Task: estimate the PBEsol result for Si: the Si(001) surface with 1 As, 2 P and 2 H added, structure b3f18b.
Answer: energy from the start -2.41 eV